According to DFT (PBE), an atomically thin sheet of CoSb₂Te₄ (-1.5% biaxial strain in its plane) (remark: doubtful) has an electronic density of states near the Fermi level (within about 0.2 eV) of 0.416 states/eV per atom. At the DFT-LDA level, VMoH [Cm] shows an electronic density of states near the Fermi level (within about 0.2 eV) of 0.394 states/eV per atom and a ⟨v_F⟩ of 5.524 10⁵ m/s.